HfZrO₄ in Pc, no. 7, Cr(Hf), polar orthorhombic phase, Hf and Zr in alternate (001) planes, charge 0, spin 1, about C1 symmetry, nucleus: Cr with 6 O at 1.79 to 2.15 Å, part of the defect and with the most spin
functional: r2SCAN on HSE06 geometries
remark: transition-metal guests' couplings missed their lab check; the orbital term is left out, and may be large; in a test radical the isotropic part was over 25% off the all-electron value
anisotropic hyperfine constant b of ⁵³Cr (A∥ = a + 2b): -10.7 MHz